PdNiIn3 in P3m1 was studied in revPBE, where its density of electronic states g(E) within roughly 0.2 eV on either side of the Fermi level equals 0.305 states/eV per atom.